Simulation summary

## BaCrN3 (10-1) [P21/m], outermost layer N, subsurface Ba
r2SCAN results
m_loc of the uppermost Cr sites: 0.28 μB

## RbYbS2 [R-3m], (10-11) surface, ending in half a plane of S over half a plane of Yb, half a plane of S and Rb
r²SCAN+rVV10 results
direction-averaged surface stress (tensile positive): 0.6 N/m

## RbVP2S7 (10-1) [C2], outermost layer P, subsurface S, from the bulk band edges
r²SCAN+rVV10 results
E_vac − E_VBM: 5.56 eV

## Cu₂AgSbS₄ [No. 121], substitutional holmium on the silver site, growth conditions giving the lowest defect formation energy
r²SCAN with HSE06 band edges results
remark: further charges may be stable
defect formation energy E^f for a mid-gap Fermi level: 2.13 eV